Calculated properties

We ran DFT-PBEsol on Sc3Ga3AlN7 (space group Cm) and found that its electron effective mass is 0.42 m_e. We ran DFT (r2SCAN) on Y2SiGeO7 (space group Cm) (-2% uniaxial strain along [010]) and found that its electron effective mass is 0.49 m_e. When Na2FeO3 (space group Cmc21) (-0.5% biaxial strain parallel to (001)) is calculated with LDA+U (remark: doubtful), the electron effective mass is 7.62 m_e. When HfZr3O8 (space group Pmmm) (at 3 GPa) is calculated with DFT (r2SCAN), the electron effective mass is 0.88 m_e. When Sr2HfSnO6 (space group I4/m) is calculated with SCAN, the electron effective mass is 0.39 m_e. We ran DFT (r2SCAN) on In4TeSe2S (space group P3m1) and found that its electron effective mass is 0.10 m_e. We ran DFT-PBEsol on Ga2Al3P2As3 (space group Imm2) and found that its electron effective mass is 0.20 m_e. When a sheet of PbSnO2 (+1% in-plane uniaxial strain perpendicular to the shortest lattice vector) is calculated with DFT-PBE, the electron effective mass is 0.50 m_e.